{"formula": "Al₆AgAuHf₄", "sg": "C2/m, #12", "xc": "PBEsol", "near-Fermi-level density of states (DOS, window half-width ≈ 0.4 eV) [states/eV per atom]": 0.651}
{"formula": "HfZrSe2Te2", "sg": "P3m1", "case": "Bi substituting for Te (next to 3 Zr), 25% Bi", "xc": "r²SCAN+D3(BJ)-ATM", "near-Fermi-level density of states (DOS, window half-width ≈ 0.4 eV) [states/eV per atom]": 0.230}
{"formula": "Pt₂GeSi", "sg": "Pm, #6", "xc": "PBEsol", "near-Fermi-level density of states (DOS, window half-width ≈ 0.4 eV) [states/eV per atom]": 0.262}
{"formula": "Cu₂ZnCa₃O₆", "sg": "P2/m, #10", "case": "N substitutional on O (site 3 of 4), doped with 16.7% nitrogen", "xc": "r²SCAN", "near-Fermi-level density of states (DOS, window half-width ≈ 0.4 eV) [states/eV per atom]": 0.217}
{"formula": "Cu3Au-type Ir₃Hf", "case": "Y substitutional on Hf, site fraction 1/8", "xc": "WC", "near-Fermi-level density of states (DOS, window half-width ≈ 0.4 eV) [states/eV per atom]": 0.741}
{"formula": "Al₂PdLi", "sg": "Fm3̄m, #225", "case": "Ni substitutional on Pd, doped with 25% nickel", "xc": "LDA+SOC", "remark": "doubtful", "near-Fermi-level density of states (DOS, window half-width ≈ 0.4 eV) [states/eV per atom]": 0.221}
{"formula": "Ni₃Pt₃Fe₂", "sg": "P4̄m2, #115", "case": "neutral vacancy on the Ni sublattice (next to 4 Fe, 4 Ni and 4 Pt), periodic cell with 32 atoms", "xc": "PBE", "near-Fermi-level density of states (DOS, window half-width ≈ 0.4 eV) [states/eV per atom]": 0.943, "spin polarization around the Fermi energy [%]": -48.40, "total spin magnetic moment of the cell [μB]": 37.41, "maximum local spin moment [μB]": 3.103}
{"formula": "NbWSi₄", "sg": "C2/m, #12", "case": "neutral W-on-Nb antisite defect, periodic cell with 36 atoms", "xc": "PBEsol", "near-Fermi-level density of states (DOS, window half-width ≈ 0.4 eV) [states/eV per atom]": 0.259}
{"formula": "ZrCl₃", "sg": "P6₃/mcm, #193", "case": "Ti substitutional on Zr, doped with 16.7% titanium", "xc": "LDA", "remark": "doubtful", "near-Fermi-level density of states (DOS, window half-width ≈ 0.4 eV) [states/eV per atom]": 0.302, "total spin magnetic moment of the cell [μB]": 0.537, "maximum local spin moment [μB]": 0.413}
{"formula": "Pd₃Ru₃Re₂", "sg": "P1̄, #2", "xc": "r²SCAN", "near-Fermi-level density of states (DOS, window half-width ≈ 0.4 eV) [states/eV per atom]": 1.024}
{"formula": "ZnCdO₂", "sg": "R3̄m, #166", "case": "Cl substitutional on O, doped with 7.14% chlorine", "xc": "r²SCAN+SOC", "near-Fermi-level density of states (DOS, window half-width ≈ 0.4 eV) [states/eV per atom]": 0.040}
{"formula": "Pt2Si3", "sg": "P63/mmc", "case": "neutral Si-on-Pt antisite, 40-atom cell", "xc": "PBE", "near-Fermi-level density of states (DOS, window half-width ≈ 0.4 eV) [states/eV per atom]": 0.291}